First-principles data

mBEEF predicts that SrCaSb [I4/mmm] (remark: doubtful: it includes the strain energy of another functional's geometry) has an energy of formation of -1.0 eV/atom.
rVV10 gives BiSb5S2Te7 [Cm] an energy of formation of -0.2 eV/atom.
PET-OMat-S (machine-learned potential) gives Ag2ZnGeSe3Te [Cm] an energy of formation of -0.3 eV/atom.
MS-PBEl gives ZrMo3S2Te6 [P3m1] (remark: doubtful: it includes the strain energy of another functional's geometry) an energy of formation of -0.4 eV/atom.
MACE-MPA-0 (machine-learned potential) predicts that ScInO3 [R-3] has an energy of formation of -2.6 eV/atom.
AM05 predicts that Lu2Al3P3S3 [Pmm2] (remark: doubtful: it includes the strain energy of another functional's geometry) has an energy of formation of -1.0 eV/atom.
LDA gives Ba2RhPdSn4 [Amm2] (remark: doubtful: it includes the strain energy of another functional's geometry) an energy of formation of -0.7 eV/atom.
SCAN gives Sc3CoCd [P63/mmc] (remark: doubtful: it includes the strain energy of another functional's geometry) an energy of formation of -0.2 eV/atom.
r²SCAN predicts that VPbO2 [R-3m] has an energy of formation of -1.8 eV/atom.
MACE-MPA-0 (machine-learned potential) predicts that Nb4Fe2NiPtSn4 [I-4] has an energy of formation of -0.3 eV/atom.
HSE06 predicts that Sr2Te3 [P-1] has an energy of formation of -1.5 eV/atom.
PBEsol predicts that CaZnSb2 [I4/mmm] has an energy of formation of -0.5 eV/atom.
r²SCAN predicts that MgPd5Zn2 [I4/mmm] has an energy of formation of -0.6 eV/atom.
As measured, Cu2GeTe3 (phase not stated) has a formation enthalpy of -92 kJ/mol, or -0.159 eV/atom (298 K, EMF). PBEsol gives Cu2GeTe3 [Cm] (Cm order) an energy of formation of 0.0 eV/atom.
r²SCAN gives Nb6CuP2 [P-62m] an energy of formation of -0.5 eV/atom.
r²SCAN gives YCu7O12 [Im-3] an energy of formation of -1.0 eV/atom.